## NaMn3AlO8(1-10) surface (P-1)
r2SCAN results
surface energy γ: 0.79 J/m2

## PdSc2O4 (I4/mmm)
r2SCAN results
ΔHf: -2.57 eV per atom

## TiWF6 (P-1)
r²SCAN+U results
compression modulus: 23 GPa

## NiGaS2 (P-3m1)
rev-vdW-DF2 results
magnetic moment: 0.00 μB/atom

## V4Pd3Cu (C222)
r2SCAN results
remark: the magnetic order is undecided
magnetic moment: 0.84 μB/atom

## V5Mn2Zn3 (C2/m)
r2SCAN results
density ρ: 6.70 g/cc
energy relative to the most stable decomposition products: 104 meV/atom
cohesive energy of the solid: 3.46 eV per atom
total DOS at the Fermi energy: 0.80 per eV per atom

## Mg2(CH2O2N)(BO3) (Ama2)
r2SCAN results
ΔHf: -1.91 eV per atom

## Ag2TaXeF11 (C2/c)
r²SCAN+rVV10 results
volume: 15.4 Å^3/atom

## Li7SbSe2(102) surface (I4/mmm)
r2SCAN results
remark: may be polar
surface energy γ: 0.51 J/m2

## CrMoO3 (R3c), start: HSE06
spin-polarised G0W0 from HSE06 results
energy of the lowest unoccupied d state relative to the CBM (G0W0 on HSE06): 0.00 eV

## BaCo2GeO6 (R-3c)
r²SCAN+U results
theoretical minimum direct band gap: 3.37 eV

## Eu3Cu2Se4 (C2/m)
r2SCAN results
remark: the magnetic order is undecided
largest local moment: 6.84 μB
μ_0M_s: 1.13 T
abs(P(EF)): 100 %
min(E_non-FM) − EFM: 1 meV per magnetic atom

## Bi6RuO12 (P-1)
r2SCAN results
shear modulus μ: 25 GPa
Young's modulus (Y): 69 GPa

## InVO4 (P21/m)
r2SCAN results
ΔHf: -2.10 eV per atom

## Ti2Al4C5 (R-3m)
r2SCAN results
magnetic moment: 0.00 μB/atom

## Co6InN3 (Cmmm)
r2SCAN results
density ρ: 4.88 g/cc
energy relative to the most stable decomposition products: 142 meV/atom
cohesive energy of the solid: 4.39 eV per atom
total DOS at the Fermi energy: 0.52 per eV per atom

## Cs4MnFe3O8 (C2)
HSE06 results
ΔHf: -1.71 eV per atom

## RuCu (P2/m), no spin
r2SCAN results
theoretical bandgap energy: 0.00 eV

## MnInSi (P21)
r2SCAN results
ΔHf: -0.19 eV per atom

## Ga7Al4As11 (R3m)
HSE06 results
theoretical minimum direct band gap: 1.60 eV

## TaNb2Se5 (R3m)
r²SCAN+rVV10 results
remark: the magnetic order is undecided
largest local moment: 1.07 μB
μ_0M_s: 0.00 T
abs(P(EF)): 0.00 %
min(E_non-FM) − EFM: -1 meV per magnetic atom

## GaMo3Se3 (P-3)
r²SCAN+rVV10 results
shear modulus μ: 27 GPa
Young's modulus (Y): 67 GPa

## Li3NbO3 (R3), no spin
r2SCAN results
volume: 9.3 Å^3/atom

## ZrTiMn3Si(20-21) surface (P63mc)
r2SCAN results
surface energy γ: 2.00 J/m2